DFT results

We ran SevenNet-l3i5 (machine-learned potential) on K2SrPb2Se4 in C2/m and found that its ΔEf is -1.1 eV per atom. When IrBiS in P2_13 is calculated with PBEsol, the V/N is 19 Å^3/atom. We ran HSE06 on Rb2Ag2SeTe in P-6m2 and found that its a-axis lattice constant is 4.716 Å, its unit-cell edge length c is 10.22 Å, its calculated density is 5.006 g/cm³, its mean NN distance is 3.038 Å, its minimum first-shell coordination distance d_min of Se is 2.723 Å and its longest Se–neighbour distance in the first coordination sphere is 2.723 Å. We ran r²SCAN on BaTa2As2O11 in R-3m (remark: without LO-TO splitting) and found that its highest optical phonon frequency at Γ is 1067 1/cm.